Simulation summary

When Rh6CuNiAl4 [I4/mmm] is calculated with PBEsol, the mean density of states in a window of roughly ±0.4 eV centred on EF is 0.710 states/eV per atom, the spin polarization around the Fermi energy is -26.26 % and the maximum site-projected spin moment is 0.909 μB.
We ran optB86b-vdW+U on orthorhombic Ni3O4 [Cmmm] (remark: not the ground state; doubtful) and found that its mean density of states in a window of roughly ±0.4 eV centred on EF is 0.698 states/eV per atom.
When trigonal Al2BaO9Sr2Zr [P-3m1] (-1% (0001) biaxial strain) is calculated with LDA, the mean density of states in a window of roughly ±0.4 eV centred on EF is 0.628 states/eV per atom.
When cubic CuHg3 [Pm-3m] is calculated with MS0, the mean density of states in a window of roughly ±0.4 eV centred on EF is 0.338 states/eV per atom.
When GeMoO4 [I41md] is calculated with SCAN, the mean density of states in a window of roughly ±0.4 eV centred on EF is 0.145 states/eV per atom, the spin polarization around the Fermi energy is 96.38 % and the maximum site-projected spin moment is 1.811 μB.
When tetragonal AlFe2 [I4/mmm] is calculated with HSE06 (remark: doubtful: it relaxed to a cell whose proportions differ from the given one's by over 8%), the mean density of states in a window of roughly ±0.4 eV centred on EF is 0.262 states/eV per atom, the spin polarization around the Fermi energy is -14.70 % and the maximum site-projected spin moment is 2.962 μB.
When orthorhombic Ag2Al7Cu2In [Fmm2] is calculated with vdW-DF2, the mean density of states in a window of roughly ±0.4 eV centred on EF is 0.339 states/eV per atom and the ΔE_mix vs. P4/mmm AgCuIn4 and P4/mmm AgCuAl4 is 35.77 meV per atom.
When orthorhombic CuRhScSi2 [F222] is calculated with PBEsol, the mean density of states in a window of roughly ±0.4 eV centred on EF is 0.573 states/eV per atom.